HSE06 with spin-orbit coupling gives HgCdTeS (space group R3m) a HSE06+SOC band gap of 0.00 eV and an E_inv (HSE06, negative for inverted bands) of 0.01 eV.
HSE06 with spin-orbit coupling gives AgCuInGaTe₄ (space group I4̄) a HSE06+SOC band gap of 0.87 eV and an E_inv (HSE06, negative for inverted bands) of 0.87 eV.
HSE06 with spin-orbit coupling predicts that Ca₃AlSb₃ (space group Pnma) has a HSE06+SOC band gap of 0.55 eV and an E_inv (HSE06, negative for inverted bands) of 1.02 eV.